Computed values

Task: estimate the r²SCAN result for Tc2Ce2Ge2C (C2/m, monoclinic).
Answer: N(EF) 0.75 per eV per atom

Task: estimate the r²SCAN result for W2Ru5Ir (I4/mmm).
Answer: N(EF) 0.71 per eV per atom

Q: What does r²SCAN give for AlPd2Ca6 (Immm, orthorhombic)?
A: The N(EF) is 0.56 per eV per atom.

Task: estimate the r²SCAN result for SnNb2Ti (Ama2, orthorhombic).
Answer: N(EF) 1.27 per eV per atom

Task: estimate the r²SCAN result for Sn2GaMg6 (Immm, orthorhombic).
Answer: N(EF) 0.29 per eV per atom

Task: estimate the r2SCAN+rVV10 result for Bi4NiLa2 (P-4m2, tetragonal).
Answer: N(EF) 0.51 per eV per atom

Q: What does r²SCAN give for Al2EuGe2 (P-3m1, trigonal)?
A: The N(EF) is 0.27 per eV per atom.

Q: What does r²SCAN give for AlNi14As (P4/mmm, tetragonal)?
A: The N(EF) is 1.19 per eV per atom.

Q: What does r²SCAN give for Rh4Y3Ge13 (Pm-3n, cubic)?
A: The N(EF) is 0.27 per eV per atom.

Task: estimate the r²SCAN result for FeCr2B2 (Immm, orthorhombic).
Answer: N(EF) 0.41 per eV per atom

Q: What does r²SCAN give for Ba4SrBi3O12 (C2/m)?
A: The N(EF) is 0.058 per eV per atom.

Q: What does r²SCAN give for Ru5Nb3 (Cmmm, orthorhombic)?
A: The N(EF) is 0.60 per eV per atom.